{"compound": "a-InGaZnO4 model prepared by cooling at 270 K/ps", "system": "O atom (bonded to 1 Ga and 2 Zn; 2.58 Å from the defect) at interstitial H (charge -1; as H on metal; nearest metals Zn at 1.7 Å, In at 2.0 Å, Zn at 2.1 Å, Ga at 2.7 Å and Ga at 3.4 Å)", "method": "DFT (r2SCAN)", "remark": "not checked against measurements; a learned potential made the glass; usually not the lowest form at this charge; without the cell's charged background, about 0.2 eV higher per unit of positive charge; with the core hole its sign may differ", "initial-state O 1s binding-energy shift (relative to its element's mean in the defect-free film) [eV]": -0.19, "initial-state O 1s binding-energy shift (relative to the same atom without the defect) [eV]": -0.09}
{"compound": "amorphous multicomponent oxide with In, Ga and Zn cations in a mole ratio of 1:3:2", "system": "O atom (bonded to 3 Ga; 3.66 Å from the defect) at interstitial H (charge -1; as a hydroxyl; nearest metals Ga at 2.5 Å, Zn at 2.5 Å, Ga at 2.6 Å, In at 3.0 Å and Zn at 3.4 Å)", "method": "DFT (r2SCAN)", "remark": "not checked against measurements; a learned potential made the glass; metals trap two of the electrons, and in HSE06 such forms are almost never as stable as charge +1; without the cell's charged background, about 0.2 eV higher per unit of positive charge; with the core hole its sign may differ", "initial-state O 1s binding-energy shift (relative to its element's mean in the defect-free film) [eV]": -0.20, "initial-state O 1s binding-energy shift (relative to the same atom without the defect) [eV]": -0.43}